DFT results

Y4Zn2In5 (space group P2/m, monoclinic) / r²SCAN / colour CIELAB (L*): 78 / colour CIELAB (a*): 0.00 / colour CIELAB (b*): 0.00 / colour CIELAB (C*): 1